We ran ωB97M-V/SMD//B3LYP-D4 with no outer waters and a literature proton hydration energy on the aqueous equilibrium CH4N5⁺ ⇌ CH3N5 + H⁺ (ligand, in any protonation state: 5-aminotetrazolate) (remark: this method missed its lab check; the method's mean absolute error on like measurements is 3.0 log units) and found that its pKa at 25 °C is -3.5 and its standard Gibbs energy of reaction at 25 °C is -20.2 kJ/mol.
We ran DD-PBE0 on HSE06 geometries on the Ge self-interstitial (Ge_i) in Ge (at the measured lattice, charge +1, spin 1/2, about Cs symmetry, nucleus: Ge with 4 Ge at 2.44 to 2.45 Å, 5.68 Å from the atom with the most spin, mean of 2 alike) (remark: this charge is never the stable one) and found that its net spin on the atom (in its Voronoi cell) is 0.022 electrons.